crystal, space group, functional, result
ScTaO4, Pc, DFT (PBEsol), mean distance from Sc to its 7 nearest neighbours 2.144 Å
ScInTa2O8 (scandium indium tantalum oxide), #8, r2SCAN meta-GGA, mean distance from Sc to its 7 nearest neighbours 2.265 Å; mean distance from In to its 7 nearest neighbours 2.306 Å